Computed values

Task: estimate the HLE17 result for a neutral hydrogen vacancy defect (Vac(H)) (site 1 of 2) in trigonal NaAcFeH6 (P3m1) (calculated in a cell of 27 atoms).
Answer: total spin magnetic moment of the cell 3.002 μB and largest local spin magnetic moment μ_spin 2.393 μB